First-principles data

Task: estimate the PET-MAD (a learned potential) result for carbon transfer across the O–Si(IV)–O unit at the Si(001)/SiO$_2$ boundary (model A, site 18, 144° and 154° Si–O–Si linkages).
Answer: formation energy referenced to the atom in crystalline Si 3.86 eV and reaction energy ΔE for the diffusion step 0.310 eV

Task: estimate the HSE06 (VASP, on relaxed structures) result for S migration along Si²⁺-O-Si⁴⁺ at the Si(001)/SiO$_2$ interface (model A, across site 15, Si-O-Si angle 142°).
Answer: formation energy referenced to the atom in crystalline Si 1.14 eV and hopping barrier 0.863 eV

Q: What does PET-MAD (a learned potential) give for H diffusing by the O-Si⁴⁺-O route at the (111)-oriented Si/SiO$_2$ boundary with -1.5% applied strain (structure E, around site 20, 139° and 148° Si-O-Si bridges)?
A: The formation energy referenced to the atom in crystalline Si is -0.149 eV and the hopping barrier is 0.163 eV.

Task: estimate the HSE result for an amorphous SiO$_2$ network with one oxygen atom missing and germanium diffusing along Si³⁺-Si³⁺-O (entry #5, Si-Si = 2.32 Å, Si-O-Si = 148°).
Answer: formation energy referenced to the atom in crystalline Si 3.26 eV and reaction energy ΔE for the diffusion step 1.13 eV

Q: What does PET-MAD (a learned potential) give for the Si²⁺ → O → Si²⁺ hop of Pt in Si(001)/SiO$_2$ interface model A (across 10, Si–O–Si = 139°)?
A: The formation energy referenced to the atom in crystalline Si is 3.26 eV and the hopping barrier is 0.258 eV.

Q: What does PET-MAD (a learned potential) give for Tl diffusion via Si¹⁺–Si¹⁺–O at the Si(110)/SiO$_2$ interface (model A, entry 29, d(Si–Si) = 2.38 Å, ∠Si–O–Si = 143°) at strain ε = -1.2%?
A: The formation energy referenced to the atom in crystalline Si is 2.33 eV and the reaction energy ΔE for the diffusion step is -1.08 eV.

Q: What does PET-MAD (a learned potential) give for Si hopping along Si²⁺-O-Si⁴⁺ at a rough Si(001)/SiO2 interface (across 26: Si-O-Si 159°)?
A: The formation energy referenced to the atom in crystalline Si is 3.24 eV and the reaction energy ΔE for the diffusion step is 0.964 eV.

Task: estimate the HSE result for As hopping along Si³⁺-O-Si³⁺ at a Si(111)/SiO2 interface, model A (across 14: Si-O-Si 136°) at -7.0% strain.
Answer: formation energy referenced to the atom in crystalline Si 4.03 eV and hopping barrier 0.521 eV

Task: estimate the HSE06 (VASP, on a learned potential's structure) result for P migration along Si³⁺–O–Si⁴⁺ in model C of the Si(110)/SiO$_2$ interface (across site 1, Si–O–Si bond angle 123°).
Answer: formation energy referenced to the atom in crystalline Si 3.23 eV and reaction energy ΔE for the diffusion step -0.742 eV

Task: estimate the PET-MAD (a learned potential) result for aluminum transfer across the O–Si(IV)–O unit at the Si(111)/SiO$_2$ boundary (model A, site 2, 117° and 120° Si–O–Si linkages).
Answer: formation energy referenced to the atom in crystalline Si 2.39 eV and reaction energy ΔE for the diffusion step 0.368 eV

Task: estimate the PET-MAD (a learned potential) result for one carbon atom moving along the Ge-O-Si⁴⁺ linkage (one Si⁴⁺ replaced by Ge) in the amorphous SiO$_2$ network (model A, across 31, 142° Si-O-Si angle).
Answer: formation energy referenced to the atom in crystalline Si 3.61 eV and reaction energy ΔE for the diffusion step 0.718 eV

Q: What does HSE give for the oxygen diffusion step around site 14 (Si–O–Si = 124° and 133°) of amorphous SiO$_2$ network model B at a strain of -2.1%, following NH–Ge–CH$_2$ with NH and CH$_2$ on O sites and Ge substituted for Si(IV)?
A: The formation energy referenced to the atom in crystalline Si is 4.43 eV, the reaction energy ΔE for the diffusion step is -2.44 eV and the hopping barrier is 2.06 eV.

Q: What does PET-MAD (a learned potential) give for an atom of iridium migrating along Si(0)–Si(II)–O at the model A (001) Si–SiO$_2$ interface (entry 10, 2.37 Å Si–Si bond, 138° Si–O–Si angle)?
A: The formation energy referenced to the atom in crystalline Si is 0.672 eV and the hopping barrier is 2.94 eV.

Q: What does PET-MAD (a learned potential) give for lead transfer across the O–Si(IV)–O unit at the Si(001)/SiO$_2$ boundary (model A, site 7, 131° and 134° Si–O–Si linkages)?
A: The formation energy referenced to the atom in crystalline Si is 3.17 eV and the reaction energy ΔE for the diffusion step is -1.61 eV.

Q: What does PET-MAD (a learned potential) give for H hopping along GeH(for O)-Si⁴⁺-O in amorphous SiO2, model E (around 120: Si-O-Si 150° and 153°)?
A: The formation energy referenced to the atom in crystalline Si is -1.80 eV and the hopping barrier is 1.83 eV.

Q: What does PET-MAD (a learned potential) give for the C diffusion step along (NH)_O–Si⁴⁺–O in Si(001)/SiO$_2$ interface model B at a strain of +4.0% (around site 12, ∠Si–O–Si = 138° and 133°)?
A: The formation energy referenced to the atom in crystalline Si is 3.43 eV and the reaction energy ΔE for the diffusion step is 0.716 eV.